Formula  Space group  Method  Result
VNiSb  P4/nmm  r²SCAN  electronic DOS at the Fermi energy 0.52 per eV per atom
Ba$_3$Ge$_2$Bi$_2$  Immm, #71  r²SCAN+rVV10  interband part of Im ε(ω) at a photon energy of 3 eV 13; interband part of Im ε(ω) at a photon energy of 5 eV 6.5
MgNi3(P2O7)2  P21/c  r²SCAN+U  shear modulus G 58.1 GPa; Young's modulus E 150 GPa; Poisson's coefficient ν 0.29; ρ$_{calc}$ 3.95 g/cc; bulk modulus B 115 GPa; universal anisotropy factor A$_U$ 0.26
Sb$_3$As$_2$  R$\bar{3}$m, #166  r²SCAN+rVV10  CIELAB lightness 97; CIELAB a* 0.00; colour coordinate b* 0.00; chroma C* 0.00
La$_6$AgIn$_5$  Cmmm, #65  r²SCAN  interband part of Im ε(ω) at a photon energy of 0.5 eV 34; interband part of Im ε(ω) at a photon energy of 0.75 eV 30; interband part of Im ε(ω) at a photon energy of 1 eV 45; interband part of Im ε(ω) at a photon energy of 1.25 eV 37; interband part of Im ε(ω) at a photon energy of 1.5 eV 28; interband part of Im ε(ω) at a photon energy of 2 eV 19
RbCO$_2$F  P2$_1$/m, #11  HSE  calculated lowest direct bandgap 7.09 eV; calculated SOC-corrected band gap 7.00 eV
BaY$_2$O$_4$ (barium yttrium oxide)  Fd$\bar{3}$m, #227  r²SCAN  elastic modulus c$_{11}$ 138 GPa; elastic modulus c$_{12}$ 98.6 GPa; elastic modulus c$_{44}$ 48.5 GPa
CdAt$_2$  P$\bar{3}$m1, #164  r²SCAN shifted to the HSE06 gap + spin-orbit coupling  calculated excess of the optical onset over the energy gap 0.25 eV; direct optical absorption onset E$_{onset}$ at 10 μm⁻¹ 2.35 eV; coefficient of direct absorption for 589 nm light 4.7 per μm; limiting efficiency of a 0.5-micrometre-thick solar cell based on the direct absorption spectrum 24.6 %
cubic strontium manganite  -  r²SCAN+U shifted to the HSE06 gap  coefficient of direct absorption for 589 nm light 0.050 per μm; limiting efficiency of a 0.5-micrometre-thick solar cell based on the direct absorption spectrum 12.8 %
RhIr$_2$Sn$_4$  R$\bar{3}$m, #166  r²SCAN  wavelength of the reflectance dip 440 nm; reflectivity at the dip 43 %
Sc$_2$MgAg$_3$  P4/mmm, #123  r²SCAN  principal EFG component V$_{zz}$ at the Sc site -0.28 ×10²¹ V/m²; Sc quadrupolar asymmetry parameter η$_Q$ 0.00; absolute value of eQV_zz/h at the scandium nucleus 1.48 MHz; max. NQR freq. (Sc) 0.316 MHz; principal EFG component V$_{zz}$ at the Mg site -0.35 ×10²¹ V/m²; Mg quadrupolar asymmetry parameter η$_Q$ 0.00
TiMo$_5$  Cmmm, #65  r²SCAN  shear modulus G 109 GPa; Young's modulus E 284 GPa; Poisson's coefficient ν 0.31; ρ$_{calc}$ 9.37 g/cc; bulk modulus B 245 GPa; universal anisotropy factor A$_U$ 0.31